Calculated properties

bare Si(100), with buckled dimers (p(2×2)), F atom (bonded to S; one of 4 alike) of intact adsorbed SF4, coverage 0.85 per nm² / r2SCAN+rVV10 (remark: at best metastable, as a reacted form is lower) / bonded F–S distance 1.68 Å / vertical offset Δz from the highest non-H atom of the pre-adsorption surface 1.6 Å
bare Ru(0001), F atom (bonded to S; one of 2 alike) of intact adsorbed SF4, coverage 0.99 per nm² / r2SCAN+rVV10 (remark: at best metastable, as a reacted form is lower) / bonded F–S distance 1.63 Å / vertical offset Δz from the highest non-H atom of the pre-adsorption surface 3.2 Å